{"formula": "stannite GaZn2CuSe4", "xc": "r²SCAN", "largest thickness-shear coupling k² [%]": 0.0, "max. e31,f (clamped film) [C/m2]": 0.01, "maximum energy harvesting figure of merit [GPa]": 0}
{"formula": "Y4SrBaO8", "sg": "Pmc21, No. 26", "xc": "r²SCAN", "largest thickness-shear coupling k² [%]": 0.3, "max. e31,f (clamped film) [C/m2]": 0.29, "maximum energy harvesting figure of merit [GPa]": 0.44}
{"formula": "orthorhombic SnMgN2", "xc": "r²SCAN", "largest thickness-shear coupling k² [%]": 9.1, "max. e31,f (clamped film) [C/m2]": 1.06, "maximum energy harvesting figure of merit [GPa]": 11.3}
{"formula": "ZnNa2SiO4", "sg": "Pc, No. 7", "xc": "r²SCAN", "largest thickness-shear coupling k² [%]": 18.0, "max. e31,f (clamped film) [C/m2]": 0.99, "maximum energy harvesting figure of merit [GPa]": 15.9}
{"formula": "CoCuSrF6", "sg": "C2, No. 5", "xc": "r2SCAN+U and HSE06", "largest thickness-shear coupling k² [%]": 6.2, "max. e31,f (clamped film) [C/m2]": 0.43, "maximum energy harvesting figure of merit [GPa]": 3.0}
{"formula": "Ca2ZnAsP", "sg": "Cmc21", "xc": "r²SCAN", "largest thickness-shear coupling k² [%]": 17.0, "max. e31,f (clamped film) [C/m2]": 1.33, "maximum energy harvesting figure of merit [GPa]": 10.8}
{"formula": "AlSiAsS", "sg": "P3m1, No. 156", "xc": "r2SCAN+rVV10 and r2SCAN", "largest thickness-shear coupling k² [%]": 0.6, "max. e31,f (clamped film) [C/m2]": 0.06, "maximum energy harvesting figure of merit [GPa]": 0.07}
{"formula": "HgCd2Se3", "sg": "Cc", "xc": "r2SCAN+rVV10 and r2SCAN", "largest thickness-shear coupling k² [%]": 2.6, "max. e31,f (clamped film) [C/m2]": 0.31, "maximum energy harvesting figure of merit [GPa]": 0.8}
{"formula": "Ag4HgGe2S7", "sg": "Cc", "xc": "r²SCAN", "largest thickness-shear coupling k² [%]": 12.6, "max. e31,f (clamped film) [C/m2]": 0.79, "maximum energy harvesting figure of merit [GPa]": 5.0}
{"formula": "Nb2O5", "sg": "P212121, No. 19", "xc": "r²SCAN", "largest thickness-shear coupling k² [%]": 8.2, "max. e31,f (clamped film) [C/m2]": 0.95, "maximum energy harvesting figure of merit [GPa]": 4.0}
{"formula": "Nd3Sb5O12", "sg": "I-43m, No. 217", "xc": "r²SCAN", "largest thickness-shear coupling k² [%]": 1.0, "max. e31,f (clamped film) [C/m2]": 0.29, "maximum energy harvesting figure of merit [GPa]": 0.5}
{"formula": "Ba4Si2Te5Se3", "sg": "P1", "xc": "r2SCAN+rVV10 and r2SCAN", "largest thickness-shear coupling k² [%]": 0.2, "max. e31,f (clamped film) [C/m2]": 0.07, "maximum energy harvesting figure of merit [GPa]": 0.05}